First-principles data

CdCl2-type NiI₂ was studied in LDA (remark: not the ground state), where its net moment equals 0.38 μB per atom.

Within WC+U, rutile-type VF₂ (biaxial ε∥ = -0.5%, (001) plane) is found to have a net moment of 1.00 μB per atom.